Simulation summary

- tetragonal CdPb₃Se₄ in P4/mmm: MACE-MPA-0 (machine-learned potential) atomic volume 29 Å³/atom
- Pt2Al in Pmma, +3% biaxial strain in the (001) plane: MEAM (force field) atomic volume 15 Å³/atom
- Cs2ScI5 in P4/mmm: LAK (remark: doubtful) hole effective mass (harmonic mean over directions) 0.893 m0
- rhombohedral Ag₃Au₃Sn₂ in R3m: LDA (remark: doubtful: it includes the strain energy of another functional's geometry) enthalpy of formation 0.0 eV atom⁻¹
- hexagonal Kr in P6₃/mmc, uniaxial [11̄00] strain of +2%: HSE06+D3 (remark: without LO-TO splitting) highest phonon wavenumber at q = 0 (without LO–TO splitting) 38 1/cm
- trigonal Pb₄Se₅Sn₂Te in P3m1, shear strain of +2.4% between the [11̄00] and [112̄0] directions: LDA energy relative to the unstrained structure 1.796 meV per atom, shearing stress (τ) 0.837 GPa
- Ta2RuGe2 in P4/mbm: r²SCAN mass density 12.70 g cm⁻³, avg. NN distance rNN 2.521 Å, unit-cell parameter a 6.202 Å, length of lattice vector c 4.134 Å, average distance from the Ta site to its 15 nearest neighbors 3.001 Å
- cubic TiV₁₅ in Pm3̄m, lattice parameters set to TiNb₁₅ values: r²SCAN (remark: doubtful) magnetic moment 0.7 μ_B/atom
- orthorhombic S₃Sb₂, shear strain of +1.5% between the [001] and [010] directions: r²SCAN+rVV10 hole effective mass (harmonic mean over directions) 0.702 m0
- PbSrInSbO6 in F-43m: HLE17 (remark: doubtful) hole effective mass (harmonic mean over directions) 1.489 m0
- VPtTe4 in P2/m: PBEsol+SOC DOS near EF (about ±0.2 eV) 0.599 states/eV per atom, maximum local spin moment 1.654 μ_B, maximum magnitude of the site-projected orbital moment 0.048 μ_B
- monoclinic HgNa₂SSe₃Sn in Cm: HSE06 calculated Eg 1.3 eV
- monoclinic C₆H₁₀S₆ in C2, under 6 GPa: r²SCAN+D3(BJ) unit-cell parameter a 14.15 Å, b 5.052 Å, length of lattice vector c 6.520 Å, mass density 2.013 g cm⁻³, avg. NN distance rNN 1.287 Å
- tetragonal Co₂FePd in P4/nmm: PBEsol atomic volume 12 Å³/atom
- trigonal FePt₃Rh₂ in P3m1: PBEsol DOS near EF (about ±0.2 eV) 1.408 states/eV per atom, degree of spin polarisation around EF 3.05 %, maximum local spin moment 2.787 μ_B
- cotunnite HfO₂, (001)-plane biaxial strain: +3%: HSE06+BSE refractive index at λ = 589 nm from the Bethe–Salpeter equation 2.358 [observed: unstrained HfO2 (phase not stated): refractive index = 2.08 (at 600 nm, 298 K)]
- orthorhombic LaRu₂Si in Cmcm: OFR2 (remark: doubtful: it includes the strain energy of another functional's geometry) enthalpy of formation -0.6 eV atom⁻¹
- cubic InLiPdZr in P4̄3m: mBEEF enthalpy of formation -0.6 eV atom⁻¹
- orthorhombic CoNi₅Pt₂ in Cmmm, lattice parameters set to CoFe₂Ni₅ values: PBEsol magnetic moment 0.7 μ_B/atom
- NdGaO3 in Pnma, +3% biaxial strain in the (001) plane: PBEsol longest Nd–X distance (X = first-shell neighbor) 2.720 Å, lattice strain perpendicular to the (001) planes -2.797 %
- rhombohedral Hg₂Mg₂S₃Se in R3m: PET-OMat-S (machine-learned potential) atomic volume 26 Å³/atom
- rhombohedral Al₄As₄SeZn in R3m: MACE-MPA-0 (machine-learned potential) atomic volume 23 Å³/atom
- tetragonal Ir₄Mg₃Nb in I4₁/amd: PBEsol enthalpy of formation -0.4 eV atom⁻¹
- tetragonal La₂Pd₂Sn in P4/mbm: PBEsol lowest zone-center optical phonon frequency (negative if imaginary) 49.79 1/cm